GGA-PBEsol predicts that La2FeCoO6 [P-1] has a magnetization M of 0.50 μB per atom.
DFT-LDA gives GeHfO8SiZr [#2] an electron band mass of 0.44 m₀.